When an O atom (bonded to H and C; donating an H bond to O) of intact adsorbed acetic acid on Ru(0001)-(2×2) with 0.25 ML of O in hcp sites (coverage 0.99 × 10¹⁴ cm⁻²) is calculated with r2SCAN ΔSCF on r2SCAN+rVV10 geometries (remark: not checked against measurements), the XPS chemical shift of O 1s vs. O bonded to H and C in the free AcOH molecule, corrected by adding the adsorbate-free surface's work function is -1.64 eV, the initial-state part of the O 1s shift (relative to O bonded to H and C in gaseous AcOH, after adding the adsorbate-free surface's work function) is 1.02 eV and the final-state (screening) part of the O 1s shift (relative to O bonded to H and C in gaseous AcOH, after adding the adsorbate-free surface's work function) is -2.66 eV.
When the O atom (of those within 4 Å) whose 1s level changes most at an O vacancy holding two H (charge 0) in amorphous In-Ga-Zn oxide (In:Ga:Zn = 2:1:2) is calculated with r2SCAN ΔSCF (remark: not checked against measurements; a learned potential made the glass; some sites include a lasting rearrangement of the glass), the avg. ΔBE(O 1s) (4 sites, vs. mean O BE of the defect-free film) is 0.00 eV, the O 1s core-level binding energy shift relative to the O average in the defect-free film (minimum over 4 sites) is -0.78 eV, the highest of 4 site-resolved oxygen 1s binding-energy shifts, with the oxygen mean in the defect-free film taken as zero is 0.74 eV and the 1-sigma scatter of the oxygen 1s core-electron binding energy shift (ΔCEBE) across 4 sites is 0.63 eV.